* ZnSnAs₂ (space group P4̄m2, tetragonal): r2SCAN+rVV10 gap slope with pressure 68.0 meV/GPa, theoretical gap slope with log volume -4.45 eV, theoretical least direct gap slope with log volume -4.45 eV, hydrostatic bulk modulus 65.4 GPa [experiment: ZnSnAs2 (I-42d): pressure slope of the gap 82 meV/GPa (absorption)]
* Sr₅(AsO₄)₃F apatite: r²SCAN gap slope with pressure 53.3 meV/GPa, theoretical gap slope with log volume -4.01 eV, theoretical least direct gap slope with log volume -4.03 eV, hydrostatic bulk modulus 75.4 GPa
* CaSn(PO₄)₂ (space group C2/c, monoclinic): r²SCAN gap slope with pressure 69.8 meV/GPa, theoretical gap slope with log volume -4.88 eV, theoretical least direct gap slope with log volume -4.86 eV, hydrostatic bulk modulus 69.8 GPa
* olivine Li₂ZnBr₄: r²SCAN gap slope with pressure 21.0 meV/GPa, theoretical gap slope with log volume -0.43 eV, theoretical least direct gap slope with log volume -0.43 eV, hydrostatic bulk modulus 20.6 GPa
* C₁₉H₁₆O₂ (space group P1̄, triclinic): r2SCAN+rVV10 gap slope with pressure -127 meV/GPa, theoretical gap slope with log volume 1.54 eV, theoretical least direct gap slope with log volume 1.36 eV, hydrostatic bulk modulus 12.1 GPa
* Li₅NbO₅ (space group C2/c, monoclinic): r²SCAN gap slope with pressure 15.2 meV/GPa, theoretical gap slope with log volume -1.24 eV, theoretical least direct gap slope with log volume -1.11 eV, hydrostatic bulk modulus 81.4 GPa
* SrVF6 (space group P-1): r2SCAN+U gap slope with pressure -12.2 meV/GPa, theoretical gap slope with log volume 0.60 eV, theoretical least direct gap slope with log volume 0.56 eV, log moment slope with log volume 0.03, hydrostatic bulk modulus 49.4 GPa
* Ag₂TiTe₃ (space group C2/m, monoclinic): r2SCAN+rVV10 gap slope with pressure -36.6 meV/GPa, theoretical gap slope with log volume 1.51 eV, theoretical least direct gap slope with log volume 0.85 eV, hydrostatic bulk modulus 41.1 GPa
* LaOBr (space group P4/nmm, tetragonal): r²SCAN gap slope with pressure -95.7 meV/GPa, theoretical gap slope with log volume 2.62 eV, theoretical least direct gap slope with log volume 2.62 eV, hydrostatic bulk modulus 27.4 GPa
* Ca₃(AsO₄)₂ (space group R3̄m, rhombohedral): r²SCAN gap slope with pressure 50.2 meV/GPa, theoretical gap slope with log volume -5.24 eV, theoretical least direct gap slope with log volume -5.21 eV, hydrostatic bulk modulus 104 GPa
* Ba5Si2N6 (space group P212121): r²SCAN gap slope with pressure 40.5 meV/GPa, theoretical gap slope with log volume -2.72 eV, theoretical least direct gap slope with log volume -3.43 eV, hydrostatic bulk modulus 67.2 GPa
* C6H6AgBF4N4 (space group Pc): r2SCAN+rVV10 gap slope with pressure -210 meV/GPa, theoretical gap slope with log volume 3.16 eV, theoretical least direct gap slope with log volume 3.13 eV, hydrostatic bulk modulus 15.0 GPa
* SrGeSe2 (space group Pmc21): r2SCAN+rVV10 gap slope with pressure -20.0 meV/GPa, theoretical gap slope with log volume 0.87 eV, theoretical least direct gap slope with log volume 1.47 eV, hydrostatic bulk modulus 43.3 GPa
* AgIn(SO₄)₂ (space group R3̄, rhombohedral): r²SCAN gap slope with pressure 25.1 meV/GPa, theoretical gap slope with log volume -1.02 eV, theoretical least direct gap slope with log volume -1.02 eV, hydrostatic bulk modulus 40.7 GPa
* MgFeO(PO₄) (space group Cc, monoclinic): r2SCAN+U gap slope with pressure -9.8 meV/GPa, theoretical gap slope with log volume 1.16 eV, theoretical least direct gap slope with log volume 1.28 eV, log moment slope with log volume 0.06, hydrostatic bulk modulus 118 GPa
* Ba₃Sb₂S₇ (space group C2/c, monoclinic): r2SCAN+rVV10 gap slope with pressure -41.9 meV/GPa, theoretical gap slope with log volume 1.21 eV, theoretical least direct gap slope with log volume 1.20 eV, hydrostatic bulk modulus 28.9 GPa
* LiGaCr4Se8 (space group F-43m): r²SCAN gap slope with pressure -10.1 meV/GPa, theoretical gap slope with log volume 0.66 eV, theoretical least direct gap slope with log volume 0.86 eV, log moment slope with log volume 0.47, hydrostatic bulk modulus 65.5 GPa
* Ca₂ZnF₆ (space group P2₁/c, monoclinic): r²SCAN gap slope with pressure 81.1 meV/GPa, theoretical gap slope with log volume -2.58 eV, theoretical least direct gap slope with log volume -2.51 eV, hydrostatic bulk modulus 31.8 GPa
* HgBeO₂ (space group I4̄2d, tetragonal): r²SCAN gap slope with pressure 7.8 meV/GPa, theoretical gap slope with log volume -1.15 eV, theoretical least direct gap slope with log volume -1.45 eV, hydrostatic bulk modulus 149 GPa
* Li₄CaAs₂ (space group R3̄m, rhombohedral): r²SCAN gap slope with pressure -16.8 meV/GPa, theoretical gap slope with log volume 0.70 eV, theoretical least direct gap slope with log volume -2.55 eV, hydrostatic bulk modulus 41.7 GPa
* KNH₂ (space group P2₁/m, monoclinic): r2SCAN+rVV10 gap slope with pressure 137 meV/GPa, theoretical gap slope with log volume -2.84 eV, theoretical least direct gap slope with log volume -3.16 eV, hydrostatic bulk modulus 20.7 GPa
* C₆H₁₄AgClN₂O₄ (space group P2₁/m, monoclinic): r2SCAN+rVV10 gap slope with pressure 6.2 meV/GPa, theoretical gap slope with log volume -0.10 eV, theoretical least direct gap slope with log volume -0.67 eV, hydrostatic bulk modulus 16.0 GPa
* Y2ZrO5 (space group Pnma): r²SCAN gap slope with pressure 5.0 meV/GPa, theoretical gap slope with log volume -0.93 eV, theoretical least direct gap slope with log volume -0.93 eV, hydrostatic bulk modulus 185 GPa
* BaO (space group P6₃/mmc, hexagonal): r²SCAN gap slope with pressure -21.8 meV/GPa, theoretical gap slope with log volume 1.63 eV, theoretical least direct gap slope with log volume 1.27 eV, hydrostatic bulk modulus 74.8 GPa [experiment: BaO (halite, Fm-3m): bulk modulus 66.2 GPa (isothermal)]
* MnScO3 (space group P63cm): r2SCAN+U gap slope with pressure 8.3 meV/GPa, theoretical gap slope with log volume -1.54 eV, theoretical least direct gap slope with log volume -1.54 eV, log moment slope with log volume 0.31, hydrostatic bulk modulus 186 GPa
* Sr₂CuO₂Se (space group P4/mmm, tetragonal): r²SCAN gap slope with pressure 76.3 meV/GPa, theoretical gap slope with log volume -5.86 eV, theoretical least direct gap slope with log volume -5.86 eV, log moment slope with log volume 0.10, hydrostatic bulk modulus 76.8 GPa
* LaZn₃N₃ (space group P6₃/mmc, hexagonal): r²SCAN gap slope with pressure 18.7 meV/GPa, theoretical gap slope with log volume -2.57 eV, theoretical least direct gap slope with log volume -2.57 eV, hydrostatic bulk modulus 137 GPa
* Tb2Sn2O7 (space group Fd-3m): r²SCAN (remark: 4f levels left out) gap slope with pressure 38.4 meV/GPa, theoretical gap slope with log volume -7.28 eV, theoretical least direct gap slope with log volume -7.28 eV, hydrostatic bulk modulus 189 GPa
* CaSb₄Te₇ (space group P3̄m1, trigonal): r2SCAN+rVV10 gap slope with pressure -104 meV/GPa, theoretical gap slope with log volume 3.13 eV, theoretical least direct gap slope with log volume 3.13 eV, hydrostatic bulk modulus 30.1 GPa
* AgGa₃As₂Se₂ (space group P4̄m2, tetragonal): r²SCAN gap slope with pressure 68.0 meV/GPa, theoretical gap slope with log volume -4.35 eV, theoretical least direct gap slope with log volume -4.35 eV, hydrostatic bulk modulus 64.0 GPa
* CaZrN₂ (space group R3̄m, rhombohedral): r²SCAN gap slope with pressure -8.3 meV/GPa, theoretical gap slope with log volume 1.45 eV, theoretical least direct gap slope with log volume 2.12 eV, hydrostatic bulk modulus 175 GPa
* SrBiCuS3 (space group Cmcm): r²SCAN gap slope with pressure 70.5 meV/GPa, theoretical gap slope with log volume -3.88 eV, theoretical least direct gap slope with log volume -3.79 eV, hydrostatic bulk modulus 55.0 GPa